r2SCAN run on N dangling bond plus added F (two Si back-bonds) near the Si3N4/Al0.25Ga0.75N polar-face interfaces, Al0.25Ga0.75N(0001) metal face/a-Si3N4 interface 1, 3.3 Å into the Si3N4 (remark: one site in one model; the defect moves or rebonds away from this site; the site was built around H, so may be tight; a lower structure may be missing; the passivant doesn't stay bonded at the defect; not checked against measurements) finished: F dissociation energy to an interstitial site 4.7 Å into a-Si3N4, midgap E_F of Al0.25Ga0.75N (positive if bound) = -1.13 eV, F binding energy, E_F at the bottom of the Al0.25Ga0.75N conduction band, reference interstitial F 4.7 Å into amorphous Si3N4, positive when bound = -1.13 eV